Simulation summary

W₂CaO₆ [C2/m, No. 12] by r²SCAN+U -> rms displacement along one axis at 298 K (Ca) 0.090 Å, rms displacement along one axis at 298 K (W) 0.073 Å, rms displacement along one axis at 298 K (O) 0.089 Å
ScB₄ [P4/mbm, No. 127] by r2SCAN meta-GGA -> rms displacement along one axis at 298 K (Sc) 0.086 Å, rms displacement along one axis at 298 K (B) 0.066 Å
TaMgLaSrO₆ [Pc, No. 7] by r2SCAN meta-GGA -> rms displacement along one axis at 298 K (Sr) 0.081 Å, rms displacement along one axis at 298 K (La) 0.077 Å, rms displacement along one axis at 298 K (Mg) 0.069 Å, rms displacement along one axis at 298 K (Ta) 0.057 Å, rms displacement along one axis at 298 K (O) 0.085 Å
delta′-dititanium nitride by r2SCAN meta-GGA -> rms displacement along one axis at 298 K (Ti) 0.065 Å, rms displacement along one axis at 298 K (N) 0.061 Å
NH₄CsF₂ [Pnma, No. 62] by r2SCAN meta-GGA -> rms displacement along one axis at 298 K (Cs) 0.168 Å, rms displacement along one axis at 298 K (N) 0.171 Å, rms displacement along one axis at 298 K (H) 0.207 Å, rms displacement along one axis at 298 K (F) 0.193 Å
1T-TiTe2 [P-3m1] by r²SCAN+rVV10 -> rms displacement along one axis at 298 K (Ti) 0.097 Å, rms displacement along one axis at 298 K (Te) 0.087 Å
ordered Mg₀.₂₅Zn₀.₇₅Te [I4̄2m, No. 121] by r²SCAN+rVV10 -> rms displacement along one axis at 298 K (Mg) 0.128 Å, rms displacement along one axis at 298 K (Zn) 0.127 Å, rms displacement along one axis at 298 K (Te) 0.110 Å
MgSnO3 [R3c] by r2SCAN meta-GGA -> rms displacement along one axis at 298 K (Mg) 0.069 Å, rms displacement along one axis at 298 K (Sn) 0.053 Å, rms displacement along one axis at 298 K (O) 0.069 Å
MoTaO₄ [I4₁md, No. 109] by r²SCAN+U -> rms displacement along one axis at 298 K (Ta) 0.062 Å, rms displacement along one axis at 298 K (Mo) 0.057 Å, rms displacement along one axis at 298 K (O) 0.081 Å
Lu2SiO5 [P21/c] by r2SCAN meta-GGA -> rms displacement along one axis at 298 K (Lu) 0.065 Å, rms displacement along one axis at 298 K (Si) 0.061 Å, rms displacement along one axis at 298 K (O) 0.079 Å
InGeWO₆ [P4₂nm, No. 102] by r²SCAN+U -> rms displacement along one axis at 298 K (In) 0.060 Å, rms displacement along one axis at 298 K (Ge) 0.055 Å, rms displacement along one axis at 298 K (W) 0.050 Å, rms displacement along one axis at 298 K (O) 0.069 Å
NiVB₂O₆ [P1̄, No. 2] by r²SCAN+U -> rms displacement along one axis at 298 K (Ni) 0.064 Å, rms displacement along one axis at 298 K (V) 0.057 Å, rms displacement along one axis at 298 K (B) 0.066 Å, rms displacement along one axis at 298 K (O) 0.070 Å
β-iron tetraphosphide by r2SCAN meta-GGA -> rms displacement along one axis at 298 K (Fe) 0.051 Å, rms displacement along one axis at 298 K (P) 0.059 Å
SmRuAsO [P4/nmm] by r2SCAN meta-GGA -> rms displacement along one axis at 298 K (Sm) 0.073 Å, rms displacement along one axis at 298 K (Ru) 0.073 Å, rms displacement along one axis at 298 K (As) 0.074 Å, rms displacement along one axis at 298 K (O) 0.078 Å
half-Heusler CoHfSb by r2SCAN meta-GGA -> rms displacement along one axis at 298 K (Hf) 0.059 Å, rms displacement along one axis at 298 K (Co) 0.061 Å, rms displacement along one axis at 298 K (Sb) 0.060 Å
Ag2HgGeTe4 [I-4] by r²SCAN+rVV10 -> rms displacement along one axis at 298 K (Ag) 0.198 Å, rms displacement along one axis at 298 K (Hg) 0.203 Å, rms displacement along one axis at 298 K (Ge) 0.123 Å, rms displacement along one axis at 298 K (Te) 0.149 Å